Simulation summary

compound & symmetry & theory & calculated minimum vertical gap between the valence and conduction bands [eV] \\
\hline
ordered Sc$_{0.75}$Al$_{0.25}$N & Pmn2$_1$ & DFT (r2SCAN) & 1.30 \\
Mn$_2$WO$_5$ & P$\bar{1}$ & r2SCAN+U & 2.37 \\